Zn3SnS2F6 (P-3m1); r²SCAN; basal-plane hole effective mass: 13 mₑ; c-axis hole mass m_h,c: 5.3 mₑ
AgAu3Zn6 (P2_1/m); r²SCAN; Ag 4d electron count per atom (filled states): 9.9; barycentre of the filled part of the Ag 4d band referenced to the Fermi energy: -5.39 eV; Au 5d electron count per atom (filled states): 9.8; barycentre of the filled part of the Au 5d band referenced to the Fermi energy: -5.18 eV; Zn 3d electron count per atom (filled states): 10; barycentre of the filled part of the Zn 3d band referenced to the Fermi energy: -7.88 eV
Pd2Au13 (P-1); r²SCAN; N(E_F): 0.28 per eV per atom
orthorhombic-II HfO2; HSE06; computed energy gap: 5.0 eV [observed: HfO2 (phase not stated): band gap = 5.8 eV (approximate value)]